DFT results

InHf3N in Pmmm
functional: SCAN
density of states within about 0.2 eV of the Fermi level: 0.595 states/eV per atom

Hf3Si2 in P4/mbm, -1% biaxial strain in the (110) plane
functional: HSE06
density of states within about 0.2 eV of the Fermi level: 0.495 states/eV per atom
energy relative to the unstrained cell: 3.456 meV/atom
mean in-plane stress, positive in tension: -3.083 GPa

MoTiGe in Pmmn
functional: optB88-vdW
density of states within about 0.2 eV of the Fermi level: 0.630 states/eV per atom

B20 PtAl in P213, +2.25% shear strain between [110] and [001]
functional: HSE06
density of states within about 0.2 eV of the Fermi level: 0.154 states/eV per atom
energy relative to the unstrained cell: 1.915 meV/atom
shear stress: 1.924 GPa

GaIn3 in Pm-3m, on the lattice of Mg3Ga
functional: HSE06
density of states within about 0.2 eV of the Fermi level: 0.348 states/eV per atom
mean Fermi velocity: 15.39 10⁵ m/s

NiMg2N2 in C2/m, -1.5% biaxial strain in the (001) plane
functional: PBEsol
density of states within about 0.2 eV of the Fermi level: 0.230 states/eV per atom
energy relative to the unstrained cell: 4.283 meV/atom
mean in-plane stress, positive in tension: -3.955 GPa

Mn2As in P4/nmm
functional: PBEsol
density of states within about 0.2 eV of the Fermi level: 0.614 states/eV per atom
spin polarisation near the Fermi level: -27.32 %
largest spin moment on one atom: 2.874 μB
experimental value: ordered moment 3.5 μB (tetragonal, for Mn, 290 K, Mn II site)

MoTi3Si2 in Fmm2
functional: PBEsol
density of states within about 0.2 eV of the Fermi level: 0.762 states/eV per atom